Simulation summary

dissociation of TeOBr into TeBr and O in the gas phase; r2SCAN-D4//ωB97X-D3(BJ) (remark: not checked against measurements); bond dissociation energy at 0 K: 3.79 eV